We ran r2SCAN meta-GGA on RhAuGeS₄ in Imma ((100)-plane biaxial strain: -2.25%, cell clamped out of plane) and found that its calculated band gap Eg is 0.71 eV. We ran BEEF-vdW on NiIr₂Mo₃Si₃ in P3m1 and found that its average volume per atom is 16.3 Å^3/atom. We ran MACE-MPA-0 (machine-learned potential) on Cu₂Pd₆B in Fm3̄m (+2% equibiaxial strain in (001)) and found that its energy relative to the unstrained structure is 4.863 meV per atom and its average in-plane normal stress (+ tensile, − compressive) is 2.546 GPa. We ran r2SCAN meta-GGA on ordered Cd₀.₄Zn₀.₆S₀.₈Te₀.₂ in R3m and found that its average volume per atom is 23.4 Å^3/atom. We ran HSE06 hybrid DFT on NpNi2Ge2 in I4/mmm (remark: not the ground state) and found that its net magnetization is 0.74 μ_B/atom. When NiAs-type MoN (under +3.6% shear between [112̄0] and [11̄00]) is calculated with MS2, the D(E) averaged from about 0.2 eV below to about 0.2 eV above EF is 0.469 states/eV per atom and the average electron speed at the Fermi level is 6.907 10⁵ m/s. When BaCu2Se2 in Pnma (+3% biaxial strain in the (001) plane) is calculated with DFT (PBEsol), the hole eff. mass (directional harmonic avg.) is 0.284 m_0, the optical transition energy (median) is 3.567 eV, the energy relative to the unstrained structure is 12.13 meV per atom and the average in-plane normal stress (+ tensile, − compressive) is 2.937 GPa. We ran r2SCAN meta-GGA on gamma-WO₃ (under +3% shear between [010] and [001]) and found that its electron effective mass is 0.47 m_0. In experiments on unstrained WO3 (P21/c), the electron mass is 0.9 m_e (298 K, approximate value). When Ta₂SrO₆ in P4/mmm ((001)-plane biaxial strain: +2%, cell clamped out of plane) is calculated with DFT (PBEsol) (remark: doubtful), the electron effective mass is 0.41 m_0. When hcp Ru in P63/mmc (-0.75% uniaxial strain along [11-20]) is calculated with HSE06 hybrid DFT, the D(E) averaged from about 0.2 eV below to about 0.2 eV above EF is 0.594 states/eV per atom and the average electron speed at the Fermi level is 9.130 10⁵ m/s. When AlNb₄Ti₅ in P4/mmm (at the lattice parameters of Ti₅W₄Al) is calculated with HSE12, the D(E) averaged from about 0.2 eV below to about 0.2 eV above EF is 1.117 states/eV per atom. When PtIr₆ in C2/m is calculated with optB86b-vdW, the D(E) averaged from about 0.2 eV below to about 0.2 eV above EF is 0.984 states/eV per atom. When PbBePSb in Cc (at the lattice parameters of BeSnPSb) is calculated with PET-MAD-S 1.6 (machine-learned potential), the G_VRH is 32.08 GPa, the Hill-averaged Young's modulus is 83.21 GPa, the Hill-averaged Poisson ratio is 0.297, the polycrystalline longitudinal sound velocity is 4.134 km s⁻¹, the speed of sound (shear waves, polycrystal) is 2.221 km s⁻¹ and the elastic-constant Debye temperature TD is 257.6 K. We ran r²SCAN+SOC on In₂Cd₂AuRh in P4/mmm (remark: doubtful: it includes the strain energy of another functional's geometry) and found that its E_f is -0.24 eV atom⁻¹. We ran rev-vdW-DF2 on ZrNb₂SeTe₅ in P3m1 and found that its D(E) averaged from about 0.2 eV below to about 0.2 eV above EF is 0.681 states/eV per atom. When L12 Mn3Ge in Pm-3m (-0.8% biaxial strain in the (111) plane) is calculated with r2SCAN meta-GGA, the average volume per atom is 13.4 Å^3/atom. When Hf₇TaN₄ in P3m1 (-1.6% equibiaxial strain in (0001)) is calculated with DFT (PBEsol), the average volume per atom is 14.6 Å^3/atom. We ran PET-OMat-S (machine-learned potential) on BiTaMg in P4/nmm (remark: doubtful: the cell is unstable against strain in DFT) and found that its second-order elastic constant C44 is 19.43 GPa and its Hill-averaged Poisson ratio is 0.374. When Ag₂SrSiO₃Se in P1 is calculated with HSE06 hybrid DFT (remark: doubtful), the calculated minimum vertical band gap is 2.100 eV and the hole eff. mass (directional harmonic avg.) is 0.774 m_0. We ran HSE06 hybrid DFT on Hf₄C₃S in Cmmm (remark: doubtful: it includes the strain energy of another functional's geometry) and found that its E_f is -1.18 eV atom⁻¹. When CoRh₅ in P4/mmm is calculated with SevenNet-0 (machine-learned potential), the E_f is 0.05 eV atom⁻¹. When Ti₄CN₃ in Cmmm (uniaxial [010] strain of +0.8%) is calculated with r2SCAN meta-GGA, the D(E) averaged from about 0.2 eV below to about 0.2 eV above EF is 0.364 states/eV per atom, the energy relative to the unstrained structure is 0.869 meV per atom and the uniaxial stress σ (positive in tension) is 4.056 GPa. We ran WC on Sn₅PbS₆ in C2/m and found that its calculated band gap Eg is 0.00 eV. When Ag₂SrF₈ in I422 is calculated with vdW-DF-cx, the E_f is -1.95 eV atom⁻¹. When Mn₄TaTi in F4̄3m is calculated with rev-vdW-DF2, the net magnetization is 0.44 μ_B/atom. We ran r2SCAN meta-GGA on OsBaF₆ in R3̄m and found that its average volume per atom is 14.8 Å^3/atom. When CdPbO2 in Pmm2 (at 8 GPa) is calculated with HISS, the calculated band gap Eg is 2.09 eV. We ran DFT (PBEsol) on LuV4Cu3O12 in Im-3 (remark: doubtful) and found that its G_VRH is 116.2 GPa, its Hill-averaged Young's modulus is 301.3 GPa, its second-order elastic constant C11 is 443.8 GPa, its second-order elastic constant C12 is 147.6 GPa, its second-order elastic constant C44 is 98.79 GPa and its Hill-averaged Poisson ratio is 0.296. We ran r2SCAN meta-GGA on ZnSnCu₂O₄ in P2/m (16 GPa) and found that its optical transition energy (median) is 5.818 eV. We ran evGW@r²SCAN on ordered Hf₀.₇₅Zr₀.₂₅O₂ in P4̄2m and found that its calculated minimum vertical band gap is 6.838 eV. When Al₄CuNb₅ in P4/mmm is calculated with SevenNet-l3i5 (machine-learned potential), the min. optical phonon freq. at Γ (imag. as negative) is 52.57 cm-1. We ran DFT (PBEsol) on MnLi₂TeO₆ in R3 (spin spiral with a rotation angle of 120°) and found that its nearest-neighbor distance averaged over all atoms is 1.906 Å.